First-principles data

Compound  Symmetry  Functional  Remark  Highest Γ-point phonon frequency [cm^-1]
1T-TaSe2  P-3m1  DFT (LDA)  without LO-TO splitting  271